Calculated properties

## the gas-phase ligand exchange TaH2(CH3O)3 + SiH4 → TaH3(CH3O)2 + SiH3OCH3
ωB97X-D3(BJ) results
entropy change of the reaction at 298 K and 1 bar: 32.5 J/(mol K)
ZPE correction to ΔH_rxn: 0.4 kJ mol⁻¹

## AbC AcB-stacked SnSSe on SnSe2, with SnSSe ordered S-Sn-Se from the bottom, stacking listed bottom to top, anions in uppercase, layers strained to a common in-plane lattice constant
optB86b-vdW results
remark: not checked against measurements
electrostatic potential difference (vacuum above minus vacuum below): 237.4 mV
interlayer C-mode frequency (rigid-layer approximation): 17.7 cm⁻¹
ω_LBM (rigid layers): 28.6 cm⁻¹

## amorphous indium zinc oxide with an atomic In:Zn ratio of 1:2, O atom (neighbours Zn at 1.95 Å (which has 4 O), Zn at 1.98 Å (4 O), In at 2.04 Å (5 O), Zn at 2.06 Å (4 O); 3.08 Å from the defect) at an O vacancy with one H 3.9 Å away (charge -1; as H on metal; the missing O was bonded to 1 In and 3 Zn; the metals nearest to the vacant site are In at 1.7 Å, Zn at 1.8 Å, In at 2.4 Å, In at 2.5 Å and Zn at 3.2 Å)
HSE06 ΔSCF on r2SCAN geometries results
remark: not checked against measurements; a learned potential made the glass; it may ionize in a larger cell; metals trap two of the electrons, and in HSE06 such forms are almost never as stable as charge +1; includes a lasting rearrangement of the glass; without the cell's charged background, about 0.2 eV higher per unit of positive charge
O 1s core-level binding energy shift relative to the O average in the defect-free film: -0.12 eV

## a-InGaZnO4, O atom (neighbours Ga at 1.83 Å (which has 4 O), In at 2.18 Å (6 O), In at 2.21 Å (6 O); 3.71 Å from the defect) at an O vacancy with one H 2.3 Å away (charge -1; as H on metal; the missing O was bonded to 1 In and 2 Ga; the metals nearest to the vacant site are Ga at 1.5 Å, Zn at 1.6 Å, Zn at 2.3 Å, Ga at 2.5 Å and Ga at 3.0 Å)
r²SCAN results
remark: such values missed their lab check; a learned potential made the glass; metals trap two of the electrons, and in HSE06 such forms are almost never as stable as charge +1
¹⁷O C_Q: 4.79 MHz
EFG tensor asymmetry: 0.39

## CH2 adsorbed on Ir(111) with a precoverage of 2.9 CH2CHCH2 nm⁻², slab cell with a surface area of 1.03 nm²
RPBE//rev-vdW-DF2 results
remark: the same calculation in rev-vdW-DF2 missed its lab check on clean surfaces; an adsorbed state may be short-lived
weakening of adsorption relative to the clean surface (positive if weaker): 0.25 eV

## AlN(10-10) with each topmost Al capped by one OH and each topmost N by one H, etch step *Al + *NH2 + HBr(g) → *Al-Br + NH3(g) (HBr turning NH2 into NH3; once the site has reacted with 1 HBr), A_cell = 0.93 nm²
r2SCAN+rVV10 results
remark: the surface is metastable, as it has a lower form
outward dipole difference per cell, μ_final − μ_initial, between the surfaces after and before the step, with any gaseous product desorbed: 0.03 e Å

## reaction AlH3(N(CH3)3)* → AlH2(N(CH3)3)* + H* on Al-terminated RuAl(100) precovered with 2.5 (EtCp) per nm², slab cell with a surface area of 1.61 nm²
optB88-vdW//rev-vdW-DF2 results
remark: the same calculation in rev-vdW-DF2 missed its lab check on clean surfaces' barriers; the layer rearranges into a higher form than its reference, and a lower one may exist; the search may have missed a lower arrangement of the layer; any barrier to entering the layer is left out
apparent activation energy relative to the gas-phase reactant: -0.15 eV

## missing oxygen atom in amorphous In-Hf-Zn oxide with In, Hf and Zn in the atomic ratio 3:1:2, O site adjacent to 4 × In, average of 3 such sites
HSE results
remark: a learned potential made the glass; not checked against measurements; the RPA puts such levels lower in energy; some of its traps are shallow in r2SCAN, and may ionise in a larger cell; leaves out sites that trap nothing; at some sites another trap is over 1 eV lower
thermodynamic transition level ε(+2/0) measured downwards from the CBM, after any downhill hop in each charge state: 0.00 eV
+2/0 transition level below the conduction band, with both charges kept at one site: 0.39 eV

## monoclinic ZrO2 [P2_1/c, monoclinic], As_{O}, on O bonded to 3 Zr at 2.09 Å on average, magnetization 1 μB per cell at charge +6 and 0 μB per cell at charge +5, not the lowest-energy form at charge +5
r²SCAN results
remark: it has rearranged away from the named sites; one charge is never the lowest (negative U); an unsure charge correction; from an extrapolated curve; such values missed their lab check
ΔE_rel at q = +6, initial geometry q = +5: 1.16 eV
mean number of phonons emitted (Huang–Rhys factor) on relaxing in charge state +6 from the charge +5 geometry: 38

## (OH + H)/Si(100)-(2×1) (one pair per dimer, all OH on one side of the row), surface O atom (bonded to H and Si, and to Sn of the adsorbate; donating an H bond to O; level with the adsorbate-free surface's top heavy atom) beside intact adsorbed SnCl4, coverage = 0.85/nm2
PBEsol ΔSCF on r2SCAN+rVV10 geometries results
remark: its lab check passed, but had no case like this; the surface is metastable, as it has a lower form; at best metastable, as a reacted form is lower
O 1s binding energy (referenced to the vacuum level of the adsorbate-free surface, calibrated to one measured line): 537.11 eV

## P diffusion in bulk hcp Ru
RPBE results
remark: the same calculation in r2SCAN missed its lab check
substitutional phosphorus energy relative to the most stable phosphorus state there: 0.00 eV
energy of the P_Ru–v_Ru pair above the most favourable P configuration there: 2.17 eV
energy difference between the P interstitial or interstitialcy and the most stable state of P there: 2.77 eV

## A-La2O3, N_{O}–Al_{La} center, charge 0, spin 1/2, on the O site with 6 La at a mean 2.73 Å, about Cs symmetry, nucleus: La with 6 O at 2.36 to 2.85 Å and 1 N at 2.75 Å, 2.75 Å from the atom with the most spin, mean of 2 alike
DD-PBE0 on HSE06 geometries results
remark: this charge is never the stable one; the isotropic part lacks core polarization
isotropic part of the ¹³⁹La hyperfine tensor: -15.7 MHz
b(¹³⁹La) (A∥ = a_iso + 2b): -1.55 MHz

## amorphous In-Ga-Zn-O (In:Ga:Zn = 1:3:6), Zn atom (neighbours O at 1.90, 2.02 and 2.27 Å; H at 1.62 Å; nearest metal Ga at 2.82 Å; 1.62 Å from the defect) at an O vacancy with one H 2.4 Å away (charge 0; as H on metal; the missing O was bonded to 1 Ga and 2 Zn; the metals nearest to the vacant site are Zn at 1.6 Å, Ga at 1.8 Å, Ga at 2.7 Å, Zn at 2.9 Å and Zn at 3.4 Å)
r²SCAN results
remark: a learned potential made the glass; this form is never the stable one in HSE06
s-channel spin population in the atom's projector augmented-wave sphere: 0.004 electrons
p component of the local spin magnetization in the PAW sphere: 0.004 electrons
d-projected spin population within the atomic PAW sphere: 0.002 electrons

## RuH2F3···SiH3F product complex formed by gas-phase ligand exchange between RuHF4 and SiH4, 2S + 1 = 4
r2SCAN-D4//ωB97X-D3(BJ) (ωB97X-V for some structures) results
remark: not checked against measurements
enthalpy relative to the separated reactants at 298 K: -17.9 kJ mol⁻¹

## α-cristobalite SiO2(101) with 4.9 single silanols per nm², reaction O-ZnMe* + O3 → O-Zn(OOOMe)* (oxidant's insertion; following O-H* + ZnMe2 → O-ZnMe* + CH4; the grafted Zn is bonded to one O of the surface), 1.63 nm² cell
transition-state theory on rev-vdW-DF2//r2SCAN+rVV10 results
remark: not checked against measurements; a spin crossing wasn't calculated; one determinant describes ozone poorly
log10(rate/s⁻¹) per free site from the gas at 1 Torr, 300 °C: 4.8
log10(rate/s⁻¹) per free site from the gas at 1 Torr, 400 °C: 4.4

## Ta solute at the Σ19(331)[1-10] STGB in fcc Cu, substituted for Cu, areal solute concentration 3.59 atoms/nm²
r²SCAN results
smallest distance between two Ta atoms: 2.53 Å
minimum Ta-Cu distance: 2.74 Å
q_Bader(Ta solute): 0.84 e
solute-induced expansion normal to the boundary (relative to the clean boundary): 0.12 Å